Simulation summary

r2SCAN+rVV10 run on Ba0.3Al0.28Hf0.23Sc0.19O1.465 glass (remark: a learned potential made the glass) finished: density = 5.434 g/cm³, Young's modulus = 82.3 GPa, mean coordination of the cations = 5.77, mean bond length = 2.286 Å, formation energy = -3.46 eV/atom
r2SCAN+rVV10 run on As29Sb12Si16Te43 glass (remark: a learned potential made the glass) finished: density = 4.991 g/cm³, Young's modulus = 21.8 GPa, mean coordination = 2.79, mean bond length = 2.609 Å, formation energy = 0.0452 eV/atom
r²SCAN run on Si–N–H glass (38 at.% Si, 36 at.% N and 26 at.% H, mass density 2.553 g cm⁻³) (remark: a learned potential made the glass) finished: static dielectric constant = 7.91
r²SCAN run on Si0.74B0.26O1.87 glass (remark: a learned potential made the glass) finished: static dielectric constant = 3.73
r2SCAN with HSE06's shift run on Si0.66Li0.19Zr0.15O1.715 glass (remark: a learned potential made the glass) finished: theoretical Tauc gap = 6.10 eV, refractive index at 633 nm = 1.611
r²SCAN run on As27Ge32S14Te27 glass (remark: a learned potential made the glass) finished: static dielectric constant = 19.0
r²SCAN run on non-crystalline B30Fe56Mo14 (remark: a learned potential made the glass) finished: density = 7.599 g/cm³, mean coordination = 11.8, mean bond length = 2.456 Å, formation energy = 0.0188 eV/atom
r2SCAN+rVV10 run on Hf0.37Si0.32Al0.31OxNy glass (N/(N+O) = 0.05) (remark: a learned potential made the glass) finished: density = 5.459 g/cm³, Young's modulus = 128 GPa, mean coordination of the cations = 4.94, mean bond length = 1.896 Å, formation energy = -3.19 eV/atom
r²SCAN run on Si0.74Y0.26O1.87 glass (remark: a learned potential made the glass) finished: static dielectric constant = 6.62
r2SCAN+rVV10 run on Zn0.43In0.31Sn0.26O1.415 glass (remark: a learned potential made the glass) finished: density = 6.373 g/cm³, Young's modulus = 115 GPa, mean coordination of the cations = 5.21, mean bond length = 2.080 Å, formation energy = -1.70 eV/atom
r²SCAN run on amorphous La47Nb33Ti20 oxide (remark: a learned potential made the glass) finished: static dielectric constant = 23.1
r²SCAN run on Ge22Sb22Se34Te22 glass (remark: a learned potential made the glass) finished: static dielectric constant = 25.9
r2SCAN with HSE06's shift run on Zr0.48Al0.29Ta0.23O1.97 glass (remark: a learned potential made the glass) finished: theoretical Tauc gap = 5.03 eV, refractive index at 633 nm = 2.052
r²SCAN run on Si0.63Ca0.37O1.63 glass (remark: a learned potential made the glass) finished: static dielectric constant = 7.15
r2SCAN with HSE06's shift run on Zn0.46Ga0.3In0.24O1.27 glass (remark: a learned potential made the glass) finished: refractive index at 633 nm = 2.037
r²SCAN run on amorphous Ga85Zr15 oxide (remark: a learned potential made the glass) finished: static dielectric constant = 12.3